Simulation summary

tetragonal InGaAl2N4 (I-4), -2.4% [100] uniaxial strain by LDA => mean atomic volume 11.4 Å³/atom
trigonal Cd4Hg2S3Se3 (P3m1) by revTPSS (remark: doubtful: it includes the strain energy of another functional's geometry) => formation energy from the elements -0.40 eV atom⁻¹